Calculations on ordered Ba$_{1.5}$Sr$_{0.5}$ZnBiSb (No. 6) with PBEsol yield a mean atomic volume of 34.7 Å³/atom.